Computed values

r2SCAN on r2SCAN+rVV10 geometries gives Ta in place of Nb at the 180° domain wall on (11-20) in R3c LiNbO3 (the Y wall, charge 0, defect at (0, 0, 0) of the non-polar parent's rhombohedral cell, one defect per 82 Å² of wall) (remark: not checked against measurements) a binding energy between defect and domain wall, E_b > 0 for attraction of 0.042 eV and an abs(ΔE) between the two domains of 0.000 eV.
PBEsol on r2SCAN+rVV10 geometries gives Si in place of Al paired with C in place of N at the 180° domain wall on (21-30) in wurtzite AlN (an IDB* with a kink every 2½ cells, whose step moves those kinks, charge 0, defect at (0.333, 0.667, 0) and (-0.333, 0.333, 0) of the non-polar parent's cell, one defect per 82 Å² of wall) (remark: not checked against measurements) a binding energy between defect and domain wall, E_b > 0 for attraction of 0.070 eV and an abs(ΔE) between the two domains of 0.000 eV.
r2SCAN on r2SCAN+rVV10 geometries predicts that O-bound H⁺ at the 180° DW on (010) in o-HfO2 (Pca2_1) (local Pbca stacking, sign-flipped tetragonal mode, zero polar-layer offset, charge state +1, defect at x = 0.25, y = 0.75, z = 0.25 in the nonpolar parent cell, O site of coordination number 3, 53 Å² of wall per defect) (remark: not checked against measurements; uncorrected for its images' field, which can attract the wall) has a binding energy between defect and domain wall, E_b > 0 for attraction of 0.015 eV and an abs(ΔE) between the two domains of 0.000 eV.
r2SCAN+rVV10 gives lanthanum on the hafnium sublattice at the 90-degree head-to-tail (011) domain wall in Pca21-phase HfO2 (twinning by the b/c axis swap (a,c,b), defect in charge state -1 located at (0, 0, 0) in the cell of the nonpolar parent structure, one per 74 Å² of twin wall) (remark: not checked against measurements; the periodic cell distorts the wall's potential step; the wall slides freely from some places; the wall is held partway through a step, so it depends on the defects' spacing; uncorrected for its images' field, which can attract the wall) a binding energy between defect and domain wall, E_b > 0 for attraction of 0.174 eV.
r2SCAN+rVV10 gives Ta in place of Ti at the head-to-tail 90° domain wall on (101) in tetragonal PbTiO3 (charge +1, defect at (0.5, 0.5, 0.5) of the non-polar parent's cell, one defect per 89 Å² of wall) (remark: not checked against measurements; the periodic cell distorts the wall's potential step; uncorrected for its images' field, which can attract the wall) a binding energy between defect and domain wall, E_b > 0 for attraction of 0.089 eV and an abs(ΔE) between the two domains of 0.002 eV.
PBEsol on r2SCAN+rVV10 geometries predicts that a vacancy of Ga paired with O in place of N at the 180° domain wall on (10-10) in wurtzite GaN (the zigzag inversion boundary IDB*, charge -2, defect at (0.333, 0.667, 0) and (0.333, 0.667, -0.5) of the non-polar parent's cell, one defect per 99 Å² of wall) (remark: not checked against measurements; the defect partly reverses its neighbours; uncorrected for its images' field, which can attract the wall) has a binding energy between defect and domain wall, E_b > 0 for attraction of 0.169 eV and an abs(ΔE) between the two domains of 0.948 eV.
PBEsol on r2SCAN+rVV10 geometries gives N substituting for O at the 180° domain wall on (100) in ferroelectric orthorhombic (Pca2_1) HfO2 (with the tetragonal pattern reversed and the polar layers in register, charge -1, defect at (0.25, 0.25, 0.25) of the non-polar parent's cell, 4-fold O site, one defect per 51 Å² of wall) (remark: not checked against measurements; uncorrected for its images' field, which can attract the wall) a binding energy between defect and domain wall, E_b > 0 for attraction of -0.006 eV and an abs(ΔE) between the two domains of 0.002 eV.
r2SCAN on r2SCAN+rVV10 geometries gives Yb replacing Ga at the 180° (10-10) DW in wurtzite-phase GaN (inversion domain boundary of zigzag IDB* type, charge state 0, wall area per defect 99 Å²) (remark: not checked against measurements) a binding energy between defect and domain wall, E_b > 0 for attraction of 0.100 eV and an abs(ΔE) between the two domains of 0.000 eV.
r2SCAN+rVV10 predicts that a vacant O site at the 180° domain wall lying in the (110) plane of the polar o-phase (Pca2₁) of HfO2 (with the tetragonal pattern reversed and the polar layers in register, charge 0, defect at (0.25, 0.75, 0.25) of the non-polar parent's cell, 3-fold O site, one defect per 73 Å² of wall) (remark: not checked against measurements) has a binding energy between defect and domain wall, E_b > 0 for attraction of 0.308 eV and an abs(ΔE) between the two domains of 0.002 eV.
PBEsol on r2SCAN+rVV10 geometries gives zirconium on the hafnium sublattice at the 90-degree head-to-tail (011) domain wall in Pca21-phase HfO2 (twinning by the b/c axis swap (a,c,b), defect in charge state 0 located at (0, 0, 0) in the cell of the nonpolar parent structure, one per 74 Å² of twin wall) (remark: not checked against measurements) a binding energy between defect and domain wall, E_b > 0 for attraction of 0.001 eV and an abs(ΔE) between the two domains of 0.001 eV.
r2SCAN+rVV10 gives Ga replacing Zn at the 180° (10-10) DW in wurtzite-phase ZnO (inversion domain boundary of zigzag IDB* type, charge state +1, wall area per defect 101 Å²) (remark: not checked against measurements; uncorrected for its images' field, which can attract the wall) a binding energy between defect and domain wall, E_b > 0 for attraction of 0.089 eV and an abs(ΔE) between the two domains of 0.000 eV.
r2SCAN+rVV10 predicts that Fe in place of Ti paired with a vacancy of O at the head-to-tail 90° domain wall on (101) in tetragonal PbTiO3 (charge +1, defect at (0.5, 0.5, 0.5) and (0.5, 0.5, 1) of the non-polar parent's cell, one defect per 89 Å² of wall) (remark: not checked against measurements; the periodic cell distorts the wall's potential step; uncorrected for its images' field, which can attract the wall) has a binding energy between defect and domain wall, E_b > 0 for attraction of 0.103 eV and an abs(ΔE) between the two domains of 0.497 eV.
r2SCAN+rVV10 gives Li replacing Zn at the 180° (11-20) DW in wurtzite-phase ZnO (armchair IDB, q = -1, 116 Å² of boundary per defect) (remark: not checked against measurements; uncorrected for its images' field, which can attract the wall) a binding energy between defect and domain wall, E_b > 0 for attraction of 0.024 eV and an abs(ΔE) between the two domains of 0.000 eV.
PBEsol on r2SCAN+rVV10 geometries predicts that silicon replacing hafnium paired with a vacancy of oxygen at the 180-degree domain wall on (010) in polar orthorhombic (Pca21) HfO2 (with tetragonal displacements inverted across the wall and no slip of the polar layers, giving local Pbca order, defect associate of charge 0 occupying (0, 0, 0) and (0.25, -0.25, -0.25) in reduced coordinates of the nonpolar parent, 3-fold coordinated oxygen site, 53 Å² of wall per associate) (remark: not checked against measurements; the defect partly reverses its neighbours) has a binding energy between defect and domain wall, E_b > 0 for attraction of -0.020 eV and an abs(ΔE) between the two domains of 0.137 eV.
HSE06 on r2SCAN+rVV10 geometries predicts that Mg in place of Al paired with O in place of N at the 180° domain wall on (21-30) in wurtzite AlN (an IDB* with a kink every 2½ cells, whose step moves those kinks, charge 0, defect at (0.333, 0.667, 0) and (-0.333, 0.333, 0) of the non-polar parent's cell, one defect per 82 Å² of wall) (remark: not checked against measurements) has a binding energy between defect and domain wall, E_b > 0 for attraction of 0.169 eV and an abs(ΔE) between the two domains of 0.000 eV.
r2SCAN on r2SCAN+rVV10 geometries predicts that Y replacing Al at the 180° (10-10) DW in wurtzite-phase AlN (zigzag IDB* under +4% biaxial strain normal to the polar axis, one defect in charge state 0 per 94 Å² of boundary) (remark: not checked against measurements) has a binding energy between defect and domain wall, E_b > 0 for attraction of 0.189 eV and an abs(ΔE) between the two domains of 0.000 eV.